First-principles data

formula & space group & system & functional & surface energy γ [J m-2] \\
\hline
RhAs & Pnma & (001) surface & r²SCAN+rVV10 & 1.2 \\
ZrMnGe & Pnma & (101) surface & r²SCAN & 2.0 \\
B2 iron rhodium & Pm$\bar{3}$m, #221 & (211) surface & r²SCAN & 2.3 \\
Au1 Bi23 Se24 Te24 & Cm, monoclinic & (201) face & r²SCAN+rVV10 & 0.4 \\